DFT results

## Sr₃(BO₃)₂ (strontium orthoborate) in R-3c
G₀W₀@r²SCAN (with r²SCAN's spin-orbit coupling added) results
calculated least direct gap by G0W0 with spin-orbit coupling: 7.41 eV
calculated excess of the least direct gap over the band gap by G0W0 with spin-orbit coupling: 0.03 eV

## Sc₃MgAg₄ in P4/mmm
r²SCAN results
volume: 19.5 Å³ per atom